First-principles data

When O4VW (010) (space group Pbcn) (thickness t = 16.6 Å) is calculated with WC (remark: not the ground state; doubtful: it includes the strain energy of another functional's geometry), the specific surface energy is 1.84 J/m2. We ran N12 on a nanosheet of GeScTe3 and found that its electronic density of states near the Fermi level (within about 0.4 eV) is 0.455 states/eV per atom.